Simulation summary

GGA-PBEsol gives MgAu8Ga2 intermetallic in C2/m (remark: without LO-TO splitting) a highest Γ-point phonon frequency of 258 cm-1.
GGA-PBEsol predicts that Tl2HgSiTe4 in I-42m (remark: without LO-TO splitting) has a highest Γ-point phonon frequency of 321 cm-1.